tetragonal TmMn4Al8 (No. 139) was studied in r2SCAN, where its net moment without 4f moments equals 0.00 μB per formula unit.
Within r2SCAN+rVV10, tetragonal TlLaTiO4 (No. 129) is found to have an electron mass (in the ab plane) of 0.61 m_e.